DFT results

HfZrS3Te in Pm, monoclinic, sheet, 2-layer stack | HSE06+D3 | mean distance to the nearest neighbour 2.583 Å | height between the outermost atoms 9.850 Å | mean spacing of the layers 6.463 Å